DFT results

Task: estimate the HSE06 on r2SCAN geometries result for an O atom (bonded to 2 Ga and 1 Zn; to 1 Ga and 2 Zn without the defect; 2.42 Å from the defect) at interstitial H (charge -1; as H on metal; nearest metals Zn at 1.6 Å, Zn at 1.7 Å, Zn at 2.9 Å, Zn at 3.1 Å and Zn at 3.2 Å) in amorphous oxide with a metal composition of In:Ga:Zn = 1:3:6 (remark: such values missed their lab check; a learned potential made the glass; usually not the lowest form at this charge; includes a lasting rearrangement of the glass).
Answer: ¹⁷O quadrupole coupling C_Q (eQV_zz/h) 5.08 MHz

Q: What does HSE06 give for B on Ga's site next to Mn on Ga's site in wurtzite GaN (space group P63mc) (charge -1, spin 5/2, about C1 symmetry, nucleus: B with 4 N at 1.58 to 1.70 Å, part of the defect, 3.13 Å from the atom with the most spin)?
A: The e²qQ/h for ¹¹B is -0.70 MHz, the η_EFG is 0.40, the local spin population from Voronoi analysis is 0.009 electrons, the atomic s spin population ρs (PAW sphere) is 0.002 electrons and the p-projected spin magnetization within the atom's PAW sphere is 0.003 electrons.

Task: estimate the r2SCAN+rVV10 result for the band of the Si-O stretch of OH bonded to Mo and Si (one mode per cell) at the reacting site before the step O-H* + O-MoCl4* → (O)2MoCl3* + HCl (earlier: MoCl5 binds at O-H and loses Cl as HCl) on a-SiO₂ (4.1 OH/nm²) (cell covering 1.5 square nanometres) (remark: one small patch, and a learned potential made the glass; less sure, as it couples to atoms that were held).
Answer: relative weight of the specified vibration in the band 67 %

Q: What does r2SCAN+rVV10//rev-vdW-DF2 give for *C₂H₅ + *O → *C₂H₄ + *OH on Rh(100) (remark: not checked against measurements)?
A: The ΔEr (each adsorbed species calculated separately) is -0.45 eV.

Q: What does HSE06 on r2SCAN geometries give for indium monoarsenide (space group #216) ((111)[11̄0] shear loading, all other σij = 0) (remark: the same calculation in r2SCAN missed its lab check; a rough estimate, from a coarse k-mesh)?
A: The estimated ideal shear strength (ISS) at the peak strain from r2SCAN is 4.95 GPa.

Q: What does r2SCAN molecular dynamics give for a lattice Sb atom given an initial recoil energy in diantimony tritelluride (tetradymite structure, primary knock-on with 6 Te bonds, 140 atoms at 0 K, r2SCAN+rVV10 cell, initial momentum along [-0.07 1 -0.93 -0.04], 44° from the nearest bonded neighbour, 2.0 Å impact parameter on the Sb atom 3.8 Å ahead, recoil energy 9.95 eV, single run)?
A: The PKA kinetic energy at t = 8.03 fs is 9.73 eV, the PKA kinetic energy at t = 10.9 fs is 9.52 eV, the PKA kinetic energy at t = 16.73 fs is 8.90 eV, the PKA kinetic energy at t = 22.79 fs is 8.00 eV, the PKA kinetic energy at t = 36.19 fs is 5.77 eV and the PKA kinetic energy at t = 52.06 fs is 4.24 eV.

Task: estimate the r2SCAN ΔSCF on r2SCAN+rVV10 geometries result for an F atom (in F5W; bonded to W; F-W 1.85 Å; one of 3 alike) of reacted WF6 (split into F5W (on Ge and Si) and F (on Si)) on bare Si₀.₅Ge₀.₅(100) in the p(2×2) buckled-dimer reconstruction (surface coverage 0.82 nm⁻²) (remark: not checked against measurements; one random arrangement of the alloy; other products may be lower; less sure, as electrons probably drifted into a level that the hole pulls down).
Answer: chemical shift ΔEb of the fluorine 1s binding energy relative to fluorine bonded to tungsten in WF₆ vapour -3.37 eV and screening contribution to the F 1s binding energy shift with respect to F bound to W in gaseous WF₆ -2.68 eV

Q: What does transition-state theory on RPBE with r2SCAN+rVV10's prefactor give for a single W adatom on Ru(0001) with Cu in a quarter of its top layer (remark: not checked against measurements; the added element's arrangement is assumed)?
A: The rate constant k_hop(25 °C) per path, easiest direction is 1.6e-12 s⁻¹, the rate constant k_hop(100 °C) per path, easiest direction is 1.2e-07 s⁻¹, the rate constant k_hop(250 °C) per path, easiest direction is 0.043 s⁻¹ and the rate constant k_hop(400 °C) per path, easiest direction is 51 s⁻¹.

Q: What does r2SCAN+rVV10//rev-vdW-DF2 give for the reaction Al(CH3)3* → Al(CH3)2* + CH3* on Al-terminated θ-CuAl2(001) precovered with 1.1 iPr-amd per nm² (1.83 nm² cell, iPr-amd: N,N'-diisopropylacetamidinate) (remark: this method puts whole depositions too far uphill)?
A: The ΔEr (each adsorbed species calculated separately) is 0.00 eV.

Task: estimate the r2SCAN result for a Ga atom (bonded to 5 O; to 4 O without the defect; 2.40 Å from the defect) at interstitial H (charge -1; as a hydroxyl; nearest metals Ga at 2.4 Å, Ga at 2.4 Å, Ga at 2.5 Å, In at 2.6 Å and Ga at 3.1 Å) in a-In-Ga-O (cation ratio In:Ga = 1:2) (remark: not checked against measurements; a learned potential made the glass; metals trap two of the electrons, and in HSE06 such forms are almost never as stable as charge +1; includes a lasting rearrangement of the glass; without the cell's charged background, about 0.2 eV higher per unit of positive charge; with the core hole its sign may differ).
Answer: initial-state Ga 1s core-level shift (CLS) from the mean Ga binding energy in the defect-free film 0.05 eV and initial-state Ga 1s core-level binding energy shift relative to the same atom in the defect-free structure -0.42 eV

Q: What does TASK on r2SCAN geometries give for InAlP2 (P-4m2) with S on 6.25% of the P sites (1.4×10²¹ cm⁻³) (ordered alloy, periodic array of neutral dopants, at the undoped r2SCAN lattice, no spin-orbit coupling) (remark: the same calculation in HSE06 missed its lab check; the band edge that is followed isn't the host's outermost in this method)?
A: The calculated doping-induced band gap change between the host-like band edges is 0.007 eV.

Q: What does r2SCAN give for Si_Al–Ge_Al in alpha-aluminum(III) oxide (charge -2, C3 symmetry, local vibrational mode: the highest of 2, 2-fold degenerate) (remark: its lab check passed, but had no case like this)?
A: The harmonic vibrational frequency is 986 cm-1 and the harmonic vibrational frequency with silicon-30 substituted for the defect's silicon-28 atom is 974 cm-1.